Calculated properties

With r2SCAN ΔSCF on r2SCAN+rVV10 geometries, we obtain for a surface Mo atom (bonded to 2 O and 10 Mo, and to O of the adsorbate; 1.1 Å below the adsorbate-free surface's top heavy atom) beside reacted W(CO)6 (split into C5O5W (on Mo and O) and CO (on Mo)) on Mo(110)-(2×1)-O (θ = 1/2, 3-fold hollow sites) (0.89 nm⁻² coverage) (remark: its lab check passed, but had no case like this; other products may be lower) a Mo 3d5/2 BE (vs. EF, one-point calibration to experiment) of 228.29 eV, a Mo 3d5/2 chemical shift referenced to the substrate's own Mo 3d5/2 line of 0.40 eV, a Mo 3d5/2 XPS shift due to initial-state effects, measured from the substrate's own peak of 0.47 eV and a screening component of the substrate-referenced molybdenum 3d5/2 binding-energy shift of -0.07 eV.